Task: estimate the DFT (PBEsol) result for tetragonal (P42/nmc) Hf0.5Zr0.5O2 co-doped with La on 6.25% and Ti on 3.12% of the cation sites, with compensating vacancies on 1.56% of the O sites (σ = 0, single SQS configuration, Zr15Hf14La2TiO63) (remark: the same calculation in r2SCAN+rVV10 missed its lab check).
Answer: energy relative to the polar Pca21 phase 2.9 meV per formula unit

Task: estimate the r2SCAN meta-GGA result for m-phase ZrO2 (P21/c) with a tin content of 6.25% of all cations (σ = 0, single SQS configuration, Zr30Sn2O64) (remark: not checked against measurements).
Answer: energy relative to the polar Pca21 phase -45.8 meV per formula unit

Task: estimate the HSE06 on r2SCAN+rVV10 geometries result for monoclinic (P21/c) ZrO2 with La on 3.12% of the cation sites, Al on 3.12% of the cation sites and compensating vacancies on 1.56% of the O sites (stress-free, one quasi-random Zr30LaAlO63 cell) (remark: not checked against measurements).
Answer: energy relative to the polar Pca21 phase -49.7 meV per formula unit

Task: estimate the DFT (PBEsol) result for Pb-doped monoclinic ZrO2 (P21/c) with Pb on 9.38% of cation sites and charge-compensating vacancies on 4.69% of O sites (σ = 0, single SQS configuration, Zr29Pb3O61) (remark: not checked against measurements).
Answer: energy relative to the polar Pca21 phase -13.8 meV per formula unit

Task: estimate the DFT (PBEsol) result for silicon-doped tetragonal-phase HfO2 (P42/nmc), doping level 9.38% of cation sites (σ = 0, single SQS configuration, Hf29Si3O64) (remark: the same calculation in r2SCAN+rVV10 missed its lab check; the polar phase is strongly distorted; the tetragonal cell is distorted, and is tetragonal only on average).
Answer: energy relative to the polar Pca21 phase -35.0 meV per formula unit

Task: estimate the r2SCAN meta-GGA result for non-polar orthorhombic HfO2 (space group Pbcn) doped with 12.5 cat.% Sc and charge-balanced by oxygen vacancies on 3.12% of oxygen sites (σ = 0, single SQS configuration, Hf28Sc4O62) (remark: not checked against measurements).
Answer: energy relative to the polar Pca21 phase 45.6 meV per formula unit

Q: What does DFT-LDA give for monoclinic Hf0.5Zr0.5O2 (P21/c) with 6.25% of its metal sites occupied by Sn and 1.56% of its O sites empty, the vacancies being uncompensated (σ = 0, single SQS configuration, Hf15Zr15Sn2O63) (remark: not checked against measurements)?
A: The energy relative to the polar Pca21 phase is -29.9 meV per formula unit.

Q: What does DFT (PBEsol) give for manganese-doped tetragonal ZrO2 (space group P42/nmc) with Mn on 9.38% of its cation sites and compensating vacancies on 4.69% of its O sites (σ = 0, single SQS configuration, Zr29Mn3O61) (remark: the same calculation in r2SCAN+rVV10 missed its lab check; a more distorted form of the stress-free polar phase is lower; an electronic state is unsure)?
A: The energy relative to the polar Pca21 phase is -31.9 meV per formula unit.